Crystal & Case & Theory & Remark & Binding energy (positive if bound) relative to 3 separate atoms of interstitial H 5.0 Å into the amorphous InGaZnO4 (Fermi level at the VBM of amorphous InGaZnO4) [eV] \\
\hline
Ga vacancy with added 3 H near the interface of amorphous SiO2 on amorphous InGaZnO4 (model 2) & at a depth of 2.4 Å in amorphous InGaZnO₄ from interface 1 & r2SCAN & one site in one model; includes a wider rearrangement of the stack; an unsure charge correction; not checked against measurements & -0.15 \\